DFT results

crystal	space group	functional	remark	ΔH_f [eV per atom]
Cu2AgRh	Pmm2	HSE06	doubtful: it includes the strain energy of another functional's geometry	0.1